DFT results

HfTi₂GeO₈ in Imm2, #44 was studied in DSH, where its calculated direct band gap equals 4.052 eV.
Sc₂B₂O₄SeS in Cm, #8 was studied in optB88-vdW, where its calculated direct band gap equals 1.973 eV.